Simulation summary

| Formula | Case | Functional | Remark | Minimum Cu–Cu bond length [Å] | d_max(Cu–Cu) [Å] | Cu(surface)-Si(adsorbate) bond distance [Å] |
|---|---|---|---|---|---|---|
| bare Cu(111) slab | surface Cu atom (bonded to 9 Cu, and to Si of the adsorbate; level with the adsorbate-free surface's top heavy atom; one of 2 alike) beside the adsorbed product of the step SiH3* → SiH2* + H* (earlier: SiH4 dissociates at its bond to H), surface coverage 1.14 nm⁻² | r2SCAN+rVV10 | the product may have lower forms | 2.45 | 2.64 | 2.27 |